Computed values

Pb4GaVO8 (Cmmm) (at 2 GPa) was studied in r²SCAN, where its theoretical bandgap equals 1.21 eV.